At the r2SCAN+rVV10 level, Rh2Se in Cmcm shows a second-order elastic constant C<sub>44</sub> of 18.1 GPa, a second-order elastic constant C<sub>55</sub> of 114 GPa and a second-order elastic constant C<sub>66</sub> of 20.1 GPa.